{"compound": "GaAl₄As₅", "space_group": "I4̄m2", "method": "LDA", "ΔEf [eV/atom]": -0.43}
{"compound": "Sc₂RuPd", "space_group": "P4/mmm", "method": "PET-OMat-S (machine-learned potential)", "Hill-averaged shear modulus GH [GPa]": 53.20, "Hill-averaged Young's modulus [GPa]": 139.1, "elastic stiffness coefficient c11 [GPa]": 213.4, "elastic stiffness coefficient c12 [GPa]": 73.82, "elastic stiffness coefficient c13 [GPa]": 80.97, "elastic stiffness coefficient c33 [GPa]": 185.3}